At the CCSD(T)//ωB97X-D3(BJ) level, Cl⁻ formation from gaseous Si(GeH3)Cl3 by electron-induced ion-pair dissociation, leaving Si(GeH3)Cl2⁺ (remark: not checked against measurements) shows a thermochemical threshold Eth(0 K) of 8.30 eV.